Computed values

Sr2CaI6, S atom occupying an I lattice site (S_I) (next to 2 Ca and 1 Sr) in a sheet, substituted fraction x = 1/18 by HSEsol => calculated largest Eg near the Fermi energy 2.864 eV, calculated HOMO-LUMO energy gap ΔEHL 2.085 eV, total magnetization of the cell 1 Bohr magnetons, largest local magnetic moment (spin contribution) 0.613 Bohr magnetons